Calculated properties

crystal  measured  functional  Debye temperature from elastic constants [K]
alpha-scandium  Debye temperature 360 K (calorimetric, low-temperature limit)  DFT (PBEsol)  379.2